Simulation summary

PBEsol predicts that the (11-20) facet of Al2C (aluminum carbide) (#194) (9.3 Å thin film) has a theoretical VBM–CBM gap of 0.00 eV. PBEsol gives the (110) surface of Nb4N5 (I4/m) (14.5 Å film) a theoretical VBM–CBM gap of 0.00 eV. HSE06 gives intermetallic Ag4Cu3 (001) (#12) (7.5 Å thin film) a theoretical VBM–CBM gap of 0.00 eV. HISS gives the (100) surface of CoPSe (P21/c) (16.6 Å film) a theoretical VBM–CBM gap of 1.24 eV. HISS predicts that MgNiO3 (magnesium nickel oxide) (#148) has a theoretical VBM–CBM gap of 3.78 eV. r2SCAN+rVV10 predicts that intermetallic CoCu2In3 (#12) has a theoretical VBM–CBM gap of 0.00 eV. HSE03 predicts that ordered MgGeSeS0.5Te1.5 (#8) has a theoretical VBM–CBM gap of 0.50 eV. r2SCAN+D3(BJ)-ATM predicts that the (001) facet of Ti3V2N4 (titanium vanadium nitride) (#12) (6.2 Å thin film) has a theoretical VBM–CBM gap of 0.00 eV.